Simulation summary

Formula & Case & Theory & Remark & Stable charge across the gap of β-Ga2O3 [e] \\
\hline
Si on Ga's site near the interface of amorphous SiO2 on β-Ga2O3(-201) & 2.5 Å inside β-phase Ga₂O₃ from interface #1 & HISS & one site in one model; shallow levels aren't counted & 1 \\